First-principles data

Formula	Symmetry	Method	Result
K3Na2F6	C2/m	r2SCAN	nearest neighbours (Na–F) 2.15 Å; nearest neighbours (K–F) 2.54 Å
C8H8FNO	Cc	r²SCAN+rVV10	nearest neighbours (H–N) 1.02 Å; nearest neighbours (C–H) 1.08 Å; nearest neighbours (C–O) 1.24 Å; nearest neighbours (C–F) 1.36 Å; nearest neighbours (C–C) 1.38 Å
ZrCuP	P4/nmm	r2SCAN	nearest neighbours (Cu–P) 2.42 Å; nearest neighbours (Zr–P) 2.70 Å
Mg3Pt2Au	P4/mmm	r2SCAN	nearest neighbours (Mg–Pt) 2.72 Å; nearest neighbours (Mg–Au) 2.85 Å